Calculated properties

Formula, System, Method, Remark, Shortest distance from the molecule's H to an inhibitor's C [Å], Height of the precursor Mo atom above the topmost heavy atom of the undisturbed layer [Å], net Bader charge of the adsorbed molecule [e]
bare TiN(100) slab, "bis(ethylbenzene)molybdenum adsorbed on a full inhibitor layer of butanethiol (bound by BuSH → C4H9S* + ½ H2; 5.6 per nm²), less one molecule per cell,, in-plane cell area 1.78 nm²", r2SCAN+rVV10, its electronic state is in doubt; the reference layer relaxed to a lower form, 2.60, 3.0, 0.19